Within DFT-r2SCAN, NiSnP2O8 [Pmc21] is found to have a calculated gap between occupied and unoccupied bands at the sampled k-points (may overestimate the band gap, reported as 0 below 0.1 eV) of 2.25 eV. Ca3Co2Pt2P4 [P-3m1] was studied in DFT-PBE, where its calculated gap between occupied and unoccupied bands at the sampled k-points (may overestimate the band gap, reported as 0 below 0.1 eV) equals 0.00 eV. Rb2Ni2Nb4O13 [C2/m] was studied in DFT-r2SCAN, where its calculated gap between occupied and unoccupied bands at the sampled k-points (may overestimate the band gap, reported as 0 below 0.1 eV) equals 1.99 eV. Within DFT-r2SCAN, triclinic Zn<sub>2</sub>CrAs<sub>2</sub>O<sub>9</sub> [No. 1] is found to have a calculated gap between occupied and unoccupied bands at the sampled k-points (may overestimate the band gap, reported as 0 below 0.1 eV) of 0.68 eV. cubic Gd<sub>12</sub>Co<sub>6</sub>Sn [No. 204] was studied in PBE+U, where its calculated gap between occupied and unoccupied bands at the sampled k-points (may overestimate the band gap, reported as 0 below 0.1 eV) equals 0.00 eV. Within DFT-r2SCAN, orthorhombic MnNiPt<sub>2</sub>O<sub>6</sub> [No. 55] is found to have a calculated gap between occupied and unoccupied bands at the sampled k-points (may overestimate the band gap, reported as 0 below 0.1 eV) of 0.11 eV. monoclinic TlNiAsO<sub>4</sub> [No. 15] was studied in PBE+U, where its calculated gap between occupied and unoccupied bands at the sampled k-points (may overestimate the band gap, reported as 0 below 0.1 eV) equals 3.34 eV. orthorhombic RbNaCrO<sub>3</sub> [No. 63] was studied in PBE+U, where its calculated gap between occupied and unoccupied bands at the sampled k-points (may overestimate the band gap, reported as 0 below 0.1 eV) equals 0.92 eV. Within DFT-r2SCAN, cubic Er<sub>2</sub>V<sub>2</sub>O<sub>7</sub> [No. 227] (remark: 4f levels left out) is found to have a calculated gap between occupied and unoccupied bands at the sampled k-points (may overestimate the band gap, reported as 0 below 0.1 eV) of 0.00 eV. Within PBE+U, Cd2CoBiO6 [Cmc21] is found to have a calculated gap between occupied and unoccupied bands at the sampled k-points (may overestimate the band gap, reported as 0 below 0.1 eV) of 0.00 eV. monoclinic AgNi<sub>2</sub>F<sub>7</sub> [No. 15] was studied in PBE+U, where its calculated gap between occupied and unoccupied bands at the sampled k-points (may overestimate the band gap, reported as 0 below 0.1 eV) equals 0.00 eV. Within DFT-PBE, cubic Y<sub>4</sub>FeGa<sub>12</sub> [No. 229] is found to have a calculated gap between occupied and unoccupied bands at the sampled k-points (may overestimate the band gap, reported as 0 below 0.1 eV) of 0.00 eV. Within DFT-r2SCAN, orthorhombic FeMn<sub>2</sub>Ti<sub>2</sub>O<sub>8</sub> [No. 64] is found to have a calculated gap between occupied and unoccupied bands at the sampled k-points (may overestimate the band gap, reported as 0 below 0.1 eV) of 0.00 eV. Within PBE+U, rhombohedral Zn<sub>2</sub>Fe<sub>3</sub>NiO<sub>8</sub> [No. 166] is found to have a calculated gap between occupied and unoccupied bands at the sampled k-points (may overestimate the band gap, reported as 0 below 0.1 eV) of 0.00 eV. tetragonal ErTi<sub>3</sub>Ni<sub>4</sub> [No. 123] was studied in DFT-PBE (remark: 4f levels left out), where its calculated gap between occupied and unoccupied bands at the sampled k-points (may overestimate the band gap, reported as 0 below 0.1 eV) equals 0.00 eV. Within DFT-PBE, monoclinic Lu<sub>3</sub>NiGa<sub>10</sub> [No. 8] is found to have a calculated gap between occupied and unoccupied bands at the sampled k-points (may overestimate the band gap, reported as 0 below 0.1 eV) of 0.00 eV. triclinic Sr<sub>2</sub>Ni<sub>7</sub>F<sub>18</sub> [No. 2] was studied in PBE+U, where its calculated gap between occupied and unoccupied bands at the sampled k-points (may overestimate the band gap, reported as 0 below 0.1 eV) equals 5.37 eV. RbK2MnO3 [C2/m] was studied in PBE+U, where its calculated gap between occupied and unoccupied bands at the sampled k-points (may overestimate the band gap, reported as 0 below 0.1 eV) equals 1.00 eV. cubic CaCo<sub>3</sub>Ir<sub>4</sub>O<sub>12</sub> [No. 204] was studied in DFT-r2SCAN, where its calculated gap between occupied and unoccupied bands at the sampled k-points (may overestimate the band gap, reported as 0 below 0.1 eV) equals 0.00 eV. rhombohedral Pb<sub>2</sub>MnSb<sub>6</sub>O<sub>18</sub> [No. 160] was studied in PBE+U, where its calculated gap between occupied and unoccupied bands at the sampled k-points (may overestimate the band gap, reported as 0 below 0.1 eV) equals 1.88 eV. triclinic LaW<sub>2</sub>MnO<sub>8</sub> [No. 2] was studied in PBE+U, where its calculated gap between occupied and unoccupied bands at the sampled k-points (may overestimate the band gap, reported as 0 below 0.1 eV) equals 2.32 eV. Within DFT-r2SCAN, MnFe2Al2O7 [Cc] is found to have a calculated gap between occupied and unoccupied bands at the sampled k-points (may overestimate the band gap, reported as 0 below 0.1 eV) of 1.23 eV. Within DFT-r2SCAN, monoclinic Ba<sub>2</sub>Mn<sub>3</sub>F<sub>10</sub> [No. 12] is found to have a calculated gap between occupied and unoccupied bands at the sampled k-points (may overestimate the band gap, reported as 0 below 0.1 eV) of 3.35 eV. h-LiMnBO<sub>3</sub> was studied in PBE+U, where its calculated gap between occupied and unoccupied bands at the sampled k-points (may overestimate the band gap, reported as 0 below 0.1 eV) equals 2.81 eV.